| Crystal | Space group | Case | Functional | Remark | Result | expt. |
|---|---|---|---|---|---|---|
| Nb3MnFe2 | P4/mmm | - | DFT-r2SCAN | doubtful: two programs disagree under PBEsol | refractive index at 589 nm 3.926; extinction coefficient at 589 nm 3.693; extinction coefficient at 193 nm 2.742 | - |
| γ-germanium telluride | Pnma | P = 2 GPa | LAK | doubtful | refractive index at 589 nm 3.138 | GeTe (distorted rock-salt, R3m) at ambient pressure: refractive index 6 (electronic part, low-frequency (long-wavelength) limit) |
| Ti4Co3IrSb4 | P-43m | - | DFT-r2SCAN | doubtful: two programs disagree under PBEsol | refractive index at 589 nm 6.691; extinction coefficient at 589 nm 2.562 | - |
| TiRuFeGe | F-43m | - | DFT-r2SCAN | doubtful: two programs disagree under PBEsol | refractive index at 589 nm 6.144; extinction coefficient at 193 nm 2.306 | - |
| NbIr | Pmma | - | DFT-PBEsol | doubtful: two programs disagree under PBEsol | refractive index at 589 nm 3.534 | - |
| AlB2-type TiB2 | P6/mmm | - | DFT-PBEsol | doubtful | refractive index at 589 nm 3.351 | - |
| Cu3Sn | P6_3/mmc | +2.4% biaxial strain parallel to (11-20) | DFT-PBEsol | doubtful | refractive index at 589 nm 2.788; extinction coefficient at 589 nm 4.366 | - |
| AlW4Mo5 | P4/mmm | - | DFT-r2SCAN | doubtful: two programs disagree under PBEsol | refractive index at 589 nm 3.633; extinction coefficient at 589 nm 4.123; extinction coefficient at 193 nm 3.221 | - |
| Pt5NiAu4 | P4/mmm | - | DFT-PBEsol | doubtful | refractive index at 589 nm 2.002; extinction coefficient at 589 nm 4.228; refractive index at 193 nm 1.740 | - |
| BaLuCuCoO5 | P4mm | - | DFT-PBEsol | doubtful | refractive index at 589 nm 1.849; refractive index at 193 nm 2.022; extinction coefficient at 193 nm 0.849 | - |
| La2Ir3RhGe4 | P-4m2 | P = 20 GPa | MGGAC | doubtful | refractive index at 589 nm 2.876 | - |
| MgPd3 | Pmmn | - | DFT-PBEsol | doubtful | refractive index at 589 nm 2.629 | - |
| TiW3S6Se2 | R-3m | - | DFT-PBEsol | - | refractive index at 589 nm 2.162; refractive index at 193 nm 2.136 | - |
| Mg2Y3 | P4/mmm | P = 6 GPa | revTPSS | doubtful | refractive index at 589 nm 2.864; refractive index at 193 nm 1.220 | - |
| CuGeNS | R3m | - | DFT-PBEsol | doubtful: two programs disagree under PBEsol | refractive index at 589 nm 3.139; extinction coefficient at 193 nm 1.403 | - |
| PbSn2ZnTe4 | Pmm2 | P = 1.5 GPa | TASK | doubtful | refractive index at 589 nm 3.869 | - |
| Mo2PtCo5 | Amm2 | - | DFT-PBEsol | doubtful: two programs disagree under PBEsol | refractive index at 589 nm 4.503; extinction coefficient at 589 nm 4.960; extinction coefficient at 193 nm 2.013 | - |
| Zr2WSi2 | P4/mbm | +2.4% biaxial strain parallel to (001) | LAK | doubtful | refractive index at 589 nm 3.362 | - |
| CsCl-type TiRu | - | - | DFT-r2SCAN | doubtful: two programs disagree under PBEsol | refractive index at 589 nm 5.712; extinction coefficient at 193 nm 2.865 | - |
| TiNbAl6 | Cmme | P = 8 GPa | DFT-PBEsol | doubtful | refractive index at 589 nm 4.380 | - |
| CdPbSeTe | P4/nmm | - | DFT-r2SCAN | doubtful | refractive index at 589 nm 4.812 | - |
| Ti2Co4InAl | P4/mmm | - | DFT-PBEsol | doubtful: two programs disagree under PBEsol | refractive index at 589 nm 4.571; extinction coefficient at 589 nm 3.641 | - |
| HgMgSe2 | Pmmn | - | rev-vdW-DF2 | doubtful | refractive index at 589 nm 3.031; extinction coefficient at 589 nm 1.926 | - |
| TiNi3 | Fm-3m | - | DFT-PBEsol | doubtful: two programs disagree under PBEsol | refractive index at 589 nm 4.036; extinction coefficient at 589 nm 3.150; extinction coefficient at 193 nm 1.746 | - |